{"compound": "ZrO2 in the polar orthorhombic Pca2_1 phase", "system": "film orientation (001), biaxial strain -1%, domain state: single, tensor axes: 1 = long axis, 3 = P direction from the fluorite reference", "method": "PBEsol", "remark": "not checked against measurements", "piezoelectric constant e33 [C/m²]": -1.24, "piezoelectric constant e31 [C/m²]": -1.14, "piezoelectric constant e32 [C/m²]": -1.80, "piezoelectric constant e15 [C/m²]": -0.15, "piezoelectric constant e24 [C/m²]": 0.84}
{"compound": "clean Mo(110)", "system": "reaction SiH2Cl* → SiH2* + Cl* (further dissociation; following SiH2Cl2 → SiH2Cl* + Cl*; the grafted Si is bonded to three Mo of the surface), surface cell area 1.12 nm²", "method": "r2SCAN+rVV10", "Bader charge of the reacting Mo atom at the transition state [e]": 0.19, "Bader charge of the reacting Si atom at the transition state [e]": 1.35, "Bader charge of the reacting Cl atom at the transition state [e]": -0.72}